Computed values

1. YAg2SbSe4 (space group P2/m, monoclinic): r²SCAN C11 72.6 GPa, C12 44.4 GPa, C13 50.7 GPa, C22 111 GPa, C23 49.7 GPa, C33 99.2 GPa
2. Ag4PdF7 (space group P1, triclinic): r²SCAN C11 73.1 GPa, C12 60.1 GPa, C13 53.5 GPa, C22 80.2 GPa, C23 62.8 GPa, C33 94.2 GPa